HSE06 run on wurtzite AlN (P63mc), interstitial Al, charge 0, spin 1/2, about Cs symmetry, nucleus: N with 4 Al at 1.87 to 1.89 Å, 1.89 Å from the atom with the most spin finished: a_iso(¹⁴N) = 25.2 MHz, ¹⁴N dipolar HFCC A_dip (A∥ = A_iso + 2A_dip) = 1.92 MHz, ¹⁴N nuclear quadrupole coupling constant = 0.46 MHz, quadrupolar asymmetry parameter η_Q = 0.77, site spin magnetisation (Voronoi-cell integration) = 0.050 electrons, site-projected net spin of s character (PAW sphere) = 0.008 electrons
HSE06 run on β-Si3N4 (P63/m), vacancy of Si, charge -3, spin 1/2, about Cs symmetry, nucleus: N with 3 Si at 1.73 Å, 2.81 Å from the atom with the most spin finished: a_iso(¹⁴N) = 1.44 MHz, ¹⁴N dipolar HFCC A_dip (A∥ = A_iso + 2A_dip) = 0.91 MHz, ¹⁴N nuclear quadrupole coupling constant = -2.57 MHz, quadrupolar asymmetry parameter η_Q = 0.09, site spin magnetisation (Voronoi-cell integration) = 0.013 electrons, site-projected net spin of s character (PAW sphere) = 0.001 electrons
PBEsol on HSE06 geometries run on sinoite (Si₂N₂O), antimony on the silicon site, charge 0, spin 1/2, about C1 symmetry, nucleus: N with 2 Si at 1.71 to 1.72 Å and 1 Sb at 1.99 Å, 1.99 Å from the atom with the most spin finished: a_iso(¹⁴N) = 20.1 MHz, ¹⁴N dipolar HFCC A_dip (A∥ = A_iso + 2A_dip) = 3.26 MHz, ¹⁴N nuclear quadrupole coupling constant = -2.45 MHz, site spin magnetisation (Voronoi-cell integration) = 0.063 electrons
r2SCAN on HSE06 geometries run on wurtzite GaN (P6₃mc), boron on the gallium site neighboring the nitrogen self-interstitial, charge +1, spin 1, about Cs symmetry, nucleus: N with 1 N at 1.27 Å, 1 B at 1.61 Å and 1 Ga at 2.12 Å, part of the defect and with the most spin (remark: in a test radical the isotropic part was over 25% off the all-electron value) finished: a_iso(¹⁴N) = 28.3 MHz, ¹⁴N dipolar HFCC A_dip (A∥ = A_iso + 2A_dip) = 13.8 MHz